Simulation summary

| crystal | system | method | remark | kt² [%] |
|---|---|---|---|---|
| Zn/Hf co-substituted wurtzite AlN with cation-site fractions of 25% Zn and 25% Hf | zero stress, one Al24Zn12Hf12N48 special quasirandom structure (SQS) | HSE | the same calculation in r2SCAN+rVV10 missed its lab check | 21.6 |
| Mg/Ti co-substituted wurtzite AlN with cation-site fractions of 8.33% Mg and 8.33% Ti | film orientation (0001), +1% biaxial strain, Al40Mg4Ti4N48 simulation cell, one quasi-random structure | r²SCAN | the same calculation in r2SCAN+rVV10 missed its lab check | 12.6 |
| wurtzite AlN with Sr on 4.17% of the cation sites and Hf on 4.17% of the cation sites | stress-free, one quasi-random Al44Sr2Hf2N48 cell | GGA-PBEsol | the same calculation in r2SCAN+rVV10 missed its lab check | 9.2 |
| Mg/Ta co-substituted wurtzite GaN with cation-site fractions of 16.7% Mg and 8.33% Ta | zero stress, one Ga36Mg8Ta4N48 special quasirandom structure (SQS) | DFT-LDA | not checked against measurements | 3.8 |
| scandium-doped wurtzite ZnO (4.17% of the cation sites) with 2.08% compensating cation vacancies | zero stress, one Zn45Sc2O48 special quasirandom structure (SQS) | r²SCAN | not checked against measurements; functionals disagree widely | 25.2 |
| wurtzite GaN with compensating vacancies on 2.08% of the cation sites and compensating vacancies on 2.08% of the N sites | stress-free, Ga47N47 cell | HSE | not checked against measurements | 1.7 |
| wurtzite GaN with 12.5% Be on the cation sublattice compensated by V_N on 4.17% of N sites | zero stress, one Ga42Be6N46 special quasirandom structure (SQS) | DFT-LDA | not checked against measurements | 1.7 |
| wurtzite Al0.67Sc0.33N with B on 16.7% of the cation sites | (0001) film at -3% biaxial strain, one quasi-random Al24Sc16B8N48 cell | r²SCAN+rVV10 | this method missed its lab check | 4.9 |
| Y-substituted wurtzite Al0.75Sc0.25N (4.17% cation-site substitution) | zero stress, one Al34Sc12Y2N48 special quasirandom structure (SQS) | GGA-PBEsol | the same calculation in r2SCAN+rVV10 missed its lab check | 18.2 |
| Zn/Ti co-substituted wurtzite AlN with cation-site fractions of 8.33% Zn and 8.33% Ti | film orientation (0001), -1% biaxial strain, Al40Zn4Ti4N48 simulation cell, one quasi-random structure | r²SCAN+rVV10 | this method missed its lab check | 6.1 |
| wurtzite GaN with 6.25% Mg on the cation sublattice compensated by V_N on 2.08% of N sites | zero stress, one Ga45Mg3N47 special quasirandom structure (SQS) | r²SCAN | not checked against measurements | 1.8 |
| Sc-substituted wurtzite AlN (8.33% cation-site substitution) | zero stress, one Al44Sc4N48 special quasirandom structure (SQS) | r²SCAN+rVV10 | this method missed its lab check | 9.5 |
| Zn/Hf co-substituted wurtzite AlN with cation-site fractions of 8.33% Zn and 8.33% Hf | film orientation (0001), -3% biaxial strain, Al40Zn4Hf4N48 simulation cell, one quasi-random structure | GGA-PBEsol | the same calculation in r2SCAN+rVV10 missed its lab check | 4.4 |
| Ca-substituted wurtzite ZnO (25% cation-site substitution) | film orientation (0001), +1% biaxial strain, Zn36Ca12O48 simulation cell, one quasi-random structure | DFT-LDA | not checked against measurements | 22.2 |
| wurtzite ZnO with Mg on 58.3% of the cation sites | stress-free, one quasi-random Mg28Zn20O48 cell | r²SCAN | not checked against measurements | 16.6 |
| Ca/Ti co-substituted wurtzite AlN with cation-site fractions of 16.7% Ca and 16.7% Ti | film orientation (0001), +2% biaxial strain, Al32Ca8Ti8N48 simulation cell, one quasi-random structure | DFT-LDA | the same calculation in r2SCAN+rVV10 missed its lab check | 18.3 |
| In-substituted wurtzite GaN (16.7% cation-site substitution) | zero stress, one Ga40In8N48 special quasirandom structure (SQS) | HSE | not checked against measurements | 2.1 |
| Li/Y co-substituted wurtzite ZnO with cation-site fractions of 4.17% Li and 4.17% Y | zero stress, one Zn44Li2Y2O48 special quasirandom structure (SQS) | r²SCAN | not checked against measurements | 11.8 |
| wurtzite GaN with Mg on 33.3% of the cation sites and Ta on 16.7% of the cation sites | stress-free, one quasi-random Ga24Mg16Ta8N48 cell | r²SCAN+rVV10 | not checked against measurements | 12.6 |
| wurtzite AlN with Mg on 8.33% of the cation sites and Zr on 8.33% of the cation sites | (0001) film at -1% biaxial strain, one quasi-random Al40Mg4Zr4N48 cell | r²SCAN | the same calculation in r2SCAN+rVV10 missed its lab check | 7.8 |
| Sc-substituted wurtzite AlN (41.7% cation-site substitution) | film orientation (0001), -3% biaxial strain, Al28Sc20N48 simulation cell, one quasi-random structure | r²SCAN+rVV10 | this method missed its lab check | 9.1 |
| Zn/Zr co-substituted wurtzite AlN with cation-site fractions of 16.7% Zn and 16.7% Zr | film orientation (0001), -1% biaxial strain, Al32Zn8Zr8N48 simulation cell, one quasi-random structure | DFT-LDA | the same calculation in r2SCAN+rVV10 missed its lab check | 10.5 |
| Be/Ti co-substituted wurtzite AlN with cation-site fractions of 12.5% Be and 12.5% Ti | zero stress, one Al36Be6Ti6N48 special quasirandom structure (SQS) | r²SCAN+rVV10 | this method missed its lab check | 12.4 |
| hafnium-doped wurtzite AlN (6.25% of the cation sites) with 2.08% compensating cation vacancies | film orientation (0001), -2% biaxial strain, Al44Hf3N48 simulation cell, one quasi-random structure | GGA-PBEsol | the same calculation in r2SCAN+rVV10 missed its lab check | 5.3 |